| Formula | Case | Method | Remark | Height relative to the topmost heavy atom of the surface before adsorption [angstrom] |
|---|---|---|---|---|
| hydroxyl-covered monoclinic HfO2(001) with a bridging OH density of 7.6 × 10¹⁴ cm⁻² | Hf atom (bonded to 3 N and 2 C, and to 2 O of the surface) of intact adsorbed HfCp(NMe2)3, coverage 0.95 per nm² | r2SCAN+rVV10 | partly dissociated, with a bond stretched by over 18%; at best metastable, as a reacted form is lower | 1.8 |
| bare AlN(10-10) | O atom (bonded to C, and to Al of the surface; O-C 1.21 Å, O-surface Al 1.87 Å; one of 2 alike) of intact adsorbed Mo(CO)6, coverage 1.08 per nm² | r2SCAN+rVV10 | a bond of the surface opens | 1.9 |